DFT results

step in which adsorbed CH2CCCCH and adsorbed O react to give adsorbed CHCCCCH and adsorbed OH on Mo(110); optB88-vdW//rev-vdW-DF2 (remark: not checked against measurements); reaction energy (each species adsorbed separately): 0.73 eV
Ru (0001), bare, reaction EtSH → C2H5S* + H* (by C-H scission; EtSH = ethanethiol), 1.01 nm² slab cell, gas phase at 10 Pa; transition-state theory on rev-vdW-DF2//r2SCAN+rVV10 (remark: this method missed its lab check on sticking probabilities; a lower path may exist; with estimated vibrations); log10 of the rate constant of the reaction from the adsorbed state in s⁻¹ (250 °C): 7.7
single gas-phase pair of neutral Br and Rh atoms, stationary Rh atom bombarded by Br at the stated lab energy, classical treatment, repulsive wall only, lowest state found; scalar-relativistic r2SCAN (remark: not checked against measurements); nuclear stopping cross section (at 178 eV): 393 eV Å²; nuclear stopping cross section (at 533 eV): 773 eV Å²; nuclear stopping cross section (at 1776 eV): 1420 eV Å²; nuclear stopping cross section (at 5329 eV): 2230 eV Å²
gas-phase conversion of BCl3 to BCl2SiH3 via silylation by Si2H6 with release of SiH3Cl; transition-state theory with Eckart tunneling on ωB97M-V//ωB97X-D3(BJ) (remark: not checked against measurements); log10 of the reaction probability per collision (100 °C, high-pressure limit): -26.6; log10 of the reaction probability per collision (200 °C, high-pressure limit): -22.1; log10 of the reaction probability per collision (300 °C, high-pressure limit): -19.1; log10 of the reaction probability per collision (400 °C, high-pressure limit): -17.0
gaseous NiBr, name: nickel monobromide; ωB97M-V//ωB97X-D3(BJ) (remark: not checked against measurements; a ground state's spin is unsure); adiabatic ionization energy: 9.01 eV
the gas-phase dissociation VO2(OH)⁻ → VO(OH) + O⁻; ωB97M-V//ωB97X-D3(BJ) (remark: not checked against measurements; unsure, as CCSD(T) disagrees); dissociation energy at 0 K: 6.39 eV
gallium and tantalum co-doped tetragonal-phase ZrO2 (P42/nmc), at 12.5% and 12.5% of cation sites, respectively, zero external stress, random alloy modelled by one Zr24Ga4Ta4O64 SQS; LDA (remark: the same calculation in r2SCAN+rVV10 missed its lab check; the tetragonal cell is distorted, and is tetragonal only on average); mean static permittivity (at fixed strain): 36.8; lowest principal static permittivity (at fixed strain): 19.1; middle principal static permittivity (at fixed strain): 42.6; highest principal static permittivity (at fixed strain): 48.7
the aqueous equilibrium [SiO(OH)3]⁻ + C2H2O4 ⇌ [Si(C2O4)(OH)3]⁻ + H2O, ligand, in any protonation state: oxalate; PBE0-D3(BJ)/SMD//B3LYP-D4 with 12 explicit outer waters (remark: not checked against measurements, and ωB97M-V/SMD's mean absolute error on binding constants is 1.8 log units); log10 of the equilibrium constant at 25 °C: 2.6
amorphous SiO2 with 4.1 OH/nm², reaction [C4H10O3P]* + Mo(cht)(CO)3 → [C4H10O3P]Mo(cht)(CO)2* + CO (Mo(cht)(CO)3 = tricarbonyl(cycloheptatriene)molybdenum) at a full inhibitor layer of butylphosphonic acid (bound by BuPO3H2 + OH* → PC4H10O3* + H2O; 3.4 per nm²), less one molecule per cell,, 1.45 nm² slab cell, gas phase at 10 Pa; transition-state theory on HSE06-D3(BJ)//r2SCAN+rVV10 (remark: not checked against measurements; an unconfirmed saddle; one patch of a glass that a learned potential made; the separated products may be too high; the slab has a lower form; with estimated vibrations); log10 of the net rate per site in s⁻¹, ignoring competing reactions (150 °C): -8.8; log10 of the net rate per site in s⁻¹, ignoring competing reactions (250 °C): -7.3; log10 of the net rate per site in s⁻¹, ignoring competing reactions (350 °C): -6.2
single gas-phase pair of neutral Co and Xe atoms, lowest-energy spin-unrestricted solution found; scalar-relativistic r2SCAN; expectation value of S² (2.2 Å apart): 3.76; expectation value of S² (2.4 Å apart): 3.76; expectation value of S² (2.6 Å apart): 3.76; expectation value of S² (2.8 Å apart): 3.76
the reaction AlCpI2* → AlCpI* + I* on Al-terminated θ-CuAl2(001); harmonic transition-state theory on RPBE//rev-vdW-DF2 (remark: an adsorbate has partly split); log10 of the forward rate constant in s⁻¹ (200 °C): 10.4; log10 of the forward rate constant in s⁻¹ (300 °C): 10.7; log10 of the forward rate constant in s⁻¹ (400 °C): 10.9
the gas-phase dissociation HfF(NH2) → Hf(NH2) + F; CCSD(T)//ωB97X-D3(BJ) (remark: not checked against measurements; the spin-orbit correction may lower a closed shell slightly too much); bond dissociation energy at 0 K: 6.92 eV
Au (space group Fm-3m), Al_Au–Va_Au pair, at the energy minimum of the migration path; RPBE (remark: a rival form or path lies close; the same calculation in PBEsol missed its lab check); lowest principal value of the elastic dipole (positive if it expands the crystal): -8.4 eV; middle principal value of the elastic dipole (positive if it expands the crystal): -7.9 eV; highest principal value of the elastic dipole (positive if it expands the crystal): -7.9 eV
Ruddlesden-Popper Sr3Zr2O7, stress-free, space group Cmc21, the ideal Ruddlesden-Popper cell's axes a ≤ b, single domain at 0 K and fixed strain; PBEsol (remark: not checked against measurements); permittivity between fields of ±1 MV/cm (along b): 32.4; polarization induced by 1 MV/cm (along b, in the stiffer sense): 2.75 μC/cm²; energy density stored at 1 MV/cm (along b, in the stiffer sense): 1.36 J/cm³; polarization induced by 1 MV/cm (along b, in the softer sense): 2.81 μC/cm²; energy density stored at 1 MV/cm (along b, in the softer sense): 1.41 J/cm³
substrate-free ZrO2 film 6 cation layers thick, cut parallel to the (110) plane of the tetragonal P42/nmc crystal, 3.6 × 3.6 × 5.2 Å cell setting, 1×2 lateral supercell, adsorbate-free, no symmetry breaking allowed; r2SCAN+rVV10 (remark: not checked against measurements; keeps its phase only while its symmetry is held); spacing between cation layers 1 and 2 (counted from the surface, mean of both faces): 2.456 Å; spacing between cation layers 2 and 3 (counted from the surface, mean of both faces): 2.598 Å; spacing between cation layers 3 and 4 (counted from the surface, mean of both faces): 2.541 Å
single gas-phase pair of neutral Ni and Y atoms, lowest-lying state found, central collision (b = 0), energy in the centre-of-mass frame; scalar-relativistic MP2 (remark: not checked against measurements; less sure, as one determinant describes the pair poorly; far from CCSD(T), as second order isn't enough); distance of closest approach (at 30 eV): 1.225 Å
InGaZnO4 (space group P2/m), Zn on Ga's site, with its cations ordered, net spin 1 μB at charge 0 and 0 μB at charge -1; HSE06 + one-dimensional multiphonon theory (remark: other routes probably dominate; such values missed their lab check badly, and real capture can be far faster); direct multiphonon capture cross-section at 300 K (electron capture at charge 0): 1.7e-20 cm²; direct multiphonon capture cross-section at 150 K (electron capture at charge 0): 1.2e-21 cm²; direct multiphonon capture cross-section at 450 K (electron capture at charge 0): 1.2e-19 cm²; direct multiphonon capture coefficient at 300 K (electron capture at charge 0): 4e-13 cm³/s; activation energy of the capture cross-section near 300 K (electron capture at charge 0): 0.12 eV; direct multiphonon capture cross-section at 300 K (hole capture at charge -1): 2.5e-15 cm²
gaseous Rh(thd)(cod), cod: 1,5-cyclooctadiene, thd: 2,2,6,6-tetramethyl-3,5-heptanedionato; ωB97M-V//PBE0-D3(BJ); ground-state spin multiplicity: 1
hexagonal La2O3 (space group P-3m1), Sb on La's site; DD-RSH-CAM (remark: a further charge may be stable); highest stable charge: 2 e; lowest stable charge: 0.00 e
an intermediate of the gas-phase reaction Hf(CH3O)3Cp + Si(NH2)4 → Hf(CH3O)2(NH2)Cp + Si(NH2)3(OCH3), singlet, with both the old and the new bonds; second reactant: a molecular model of an amino group; surface modeled: silicon nitride; ωB97X-D3(BJ); Si-O distance (bond that the reaction forms): 1.89 Å; Si-O Mayer bond order (bond that the reaction forms): 0.64
β-Si3N4 (space group P63/m), B on Si's site, in its lowest form at each charge; r2SCAN (remark: the supercell may bias an open shell's anisotropy; not checked against measurements); slope of the formation energy with tensile biaxial strain in the (001) plane (charge 0): 102 meV/%; slope of the formation energy with tensile strain under uniaxial stress along [100] (charge 0, minimum over orientations): 20 meV/%; slope of the formation energy with tensile strain under uniaxial stress along [100] (charge 0, maximum over orientations): 36 meV/%
gas-phase reaction MoOCl4 + Si(OSiH3)3 → MoOCl3 + SiCl(OSiH3)3, second reactant: a molecular model of an E′ centre, which is a threefold Si with an unpaired electron; surface modeled: silica; CCSD(T)//ωB97X-D3(BJ) (remark: not checked against measurements); reaction enthalpy at 298 K: -303.3 kJ/mol
HCHO on clean NiSi(010) (Pnma setting, b the shortest axis), not dissociated, surface concentration 0.89E14 cm-2; RPBE (remark: the thin slab distorts; the surface is metastable, as it has a lower form); shortest bond from adsorbate O to surface Si: 1.69 Å
second transition state in the aqueous cleavage of the Si-N bond of Si(NHSiH3)(NH2)2-NHSiH3 (a cluster model of silicon nitride) by F⁻, 3 further explicit waters, etchant at 1 mol/L, associative path; at this point: H transfer; B3LYP-D4/C-PCM; Si-N distance (bond to the leaving group): 1.962 Å; magnitude of the imaginary frequency: 999 cm-1
bare NiAl(110), Cl atom (in ClSn; bonded to Sn, and to Al of the surface) of reacted SnCl4 (split into Cl3Sn (on Al and Ni) and Cl (on Al and Ni)), coverage 1.08 per nm²; PBEsol ΔSCF on r2SCAN+rVV10 geometries (remark: not checked against measurements; other products may be lower); core-level Cl 2p3/2 binding-energy shift (relative to Cl bonded to Sn in gaseous SnCl4, after adding the adsorbate-free surface's work function): -2.99 eV
beta-SiC, P_i defect, at the energy minimum of the migration path; PBEsol (remark: a rival form or path lies close; not checked against measurements); relaxation volume (charge +1, Fermi level at the valence band top): 24.1 Å³; relaxation volume (charge +1, Fermi level at the conduction band bottom): 23.5 Å³
diamond cubic Si (space group Fd-3m), Au_Si–C_Si pair, N↑ − N↓ equivalent to 1 μB at q = 0 and 2 μB at q = -1; HSE06 (remark: the spin is unsure); mass-weighted displacement ΔQ between the charge states (0/-1): 1.50 amu^½ Å; largest displacement of an atom between the charge states (0/-1): 0.10 Å
Ag (space group Fm-3m), (110) cleavage, cut across the 1.45 Å interlayer gap; r2SCAN; density of broken bonds: 50.3 per nm²; longitudinal elastic stiffness along the plane's normal: 149 GPa
gaseous TaCl4(NEt2), name: tetrachloro(diethylamido)tantalum; r2SCAN-D4//ωB97X-D3(BJ) (remark: not checked against measurements); vertical ionization energy: 9.14 eV; vertical electron affinity: 1.46 eV; adiabatic electron affinity: 1.78 eV; anion vertical detachment energy: 2.15 eV
GaN (space group P63mc), Mg interstitial at the a+c mixed threading dislocation core, Burgers vector b = 1/3⟨11-23⟩, ξ ∥ [0001], glide plane (1-100), most stable core structure found, defect spacing of 10.4 Å along the dislocation line; r2SCAN; distance from Mg to its nearest atom (at the core, charge 0): 1.98 Å; Löwdin charge of Mg (at the core, charge 0): 1.65 e; distance of its best site from the core's centre (charge 0): 3.9 Å; excess Voronoi volume of its best site in the clean core (charge 0): 7.0 %
intermediate in the aqueous cleavage of the Ga-O bond of GaF2(H2O)-OGa(OH)2(H2O) (a cluster model of Ga2O3) by HF with H3O⁺, 3 further explicit waters, etchant at 1 mol/L, its parts already together, a path on which the metal first binds the new group; at this point: with the bond whole and a new group other than water on the metal; B3LYP-D4/C-PCM; Ga-O distance (bond to the leaving group): 1.923 Å
the reactant complex of the gas-phase protolysis TiF4 + CH3CH(CH3)OH → Ti(CH3CH(CH3)O)F3 + HF, singlet; ωB97X-D3(BJ); Ti-F distance (bond that the reaction breaks): 1.77 Å; Ti-F Mayer bond order (bond that the reaction breaks): 0.90; H-O distance (bond that the reaction breaks): 0.97 Å; H-O Mayer bond order (bond that the reaction breaks): 0.95; Ti-O distance (bond that the reaction forms): 2.22 Å; Ti-O Mayer bond order (bond that the reaction forms): 0.27